Computed values

Sn-doped GaN (P63mc, 2.08% of Ga sites substituted, 9.2×10²⁰ cm⁻³), neutral dopants in a periodic supercell, undoped r2SCAN lattice parameters | DFT (r2SCAN) (remark: not checked against measurements) | mean linear lattice strain if the cell were freed 0.348 % | lattice strain along c if the cell were freed 0.410 % | lattice strain perpendicular to c if the cell were freed 0.317 % | linear lattice strain per dopant density 3.80 Å³ | computed change in the band gap from the dopants' lattice strain alone -0.073 eV
diamond-structure Ge (Fd-3m) in which Ga replaces 0.463% of the atoms (N_Ga = 2.0×10²⁰ cm⁻³), neutral dopants in a periodic supercell, undoped r2SCAN lattice parameters | DFT (r2SCAN) | mean linear lattice strain if the cell were freed 0.000 % | linear lattice strain per dopant density -0.01 Å³
SnO2 (P42/mnm) doped on the Sn site at an atomic ratio Pb/(Pb+Sn) of 6.25% (1.7×10²¹ cm⁻³), periodically repeated neutral dopants, lattice constants fixed at the undoped r2SCAN values | DFT (r2SCAN) (remark: not checked against measurements) | mean linear lattice strain if the cell were freed 0.308 % | lattice strain along c if the cell were freed 0.363 % | lattice strain perpendicular to c if the cell were freed 0.281 % | linear lattice strain per dopant density 1.79 Å³ | computed change in the band gap from the dopants' lattice strain alone -0.109 eV
zinc-blende SiC (3C, F-43m) containing 4.5×10²⁰ P atoms/cm³ in place of 0.926% of the Si atoms, neutral dopants in a periodic supercell, undoped r2SCAN lattice parameters | DFT (r2SCAN) (remark: not checked against measurements) | mean linear lattice strain if the cell were freed -0.043 % | linear lattice strain per dopant density -0.95 Å³ | computed change in the band gap from the dopants' lattice strain alone -0.001 eV
R3m InGaZnO$_4$ with 25% of the Zn atoms replaced by Ca (3.1×10²¹ cm⁻³), crystal with separate Ga and Zn layers, periodically repeated neutral dopants, lattice parameters fixed at the undoped r2SCAN values | DFT (r2SCAN) (remark: not checked against measurements) | mean linear lattice strain if the cell were freed 0.924 % | lattice strain along c if the cell were freed 1.406 % | lattice strain perpendicular to c if the cell were freed 0.683 % | linear lattice strain per dopant density 3.01 Å³ | computed change in the band gap from the dopants' lattice strain alone -0.119 eV
2H-WS2 (P63/mmc) with P on 2.08% of the S sites (7.7×10²⁰ cm⁻³), bulk layered crystal, periodic array of neutral dopants, at the undoped r2SCAN+rVV10 lattice | r2SCAN+rVV10 (remark: not checked against measurements) | mean linear lattice strain if the cell were freed -0.162 % | lattice strain along c if the cell were freed -0.845 % | lattice strain perpendicular to c if the cell were freed 0.180 % | linear lattice strain per dopant density -2.11 Å³ | computed change in the band gap from the dopants' lattice strain alone -0.046 eV
Sn-doped β-Ga$_2$O$_3$ (C2/m, 2.5% of Ga sites substituted, 9.5×10²⁰ cm⁻³), periodic array of neutral dopants, site beside 6 O, at the undoped r2SCAN lattice | DFT (r2SCAN) (remark: not checked against measurements) | mean linear lattice strain if the cell were freed 0.409 % | lattice strain along a if the cell were freed 0.451 % | lattice strain along b if the cell were freed 0.402 % | lattice strain normal to a and b if the cell were freed 0.374 % | linear lattice strain per dopant density 4.30 Å³ | computed change in the band gap from the dopants' lattice strain alone -0.098 eV
R3m InGaZnO$_4$ with 25% of the Ga atoms replaced by Ti (3.1×10²¹ cm⁻³), crystal with separate Ga and Zn layers, periodically repeated neutral dopants, lattice parameters fixed at the undoped r2SCAN values | DFT (r2SCAN) (remark: not checked against measurements) | mean linear lattice strain if the cell were freed 0.584 % | lattice strain along c if the cell were freed 0.575 % | lattice strain perpendicular to c if the cell were freed 0.589 % | linear lattice strain per dopant density 1.91 Å³ | computed change in the band gap from the dopants' lattice strain alone -0.067 eV